First-principles data

cadmium mercury zinc telluride (Cd3HgZn2Te6) (P3m1), neutral Hg antisite on the Te site (Hg_Te) (site 4 of 6), 36-atom simulation cell by HSE06 hybrid DFT (remark: doubtful: differences from other cells or methods may come from unequal k-meshes, smearings or other settings) → net spin moment of the cell 1.998 μB, largest spin moment on one atom 0.203 μB
BaCu2GeS3Se (P1), neutral Se-site vacancy (V_Se), 32-atom simulation cell by DFT (PBEsol) → computed widest gap near the Fermi level 0.789 eV, computed gap between filled and empty levels 0.789 eV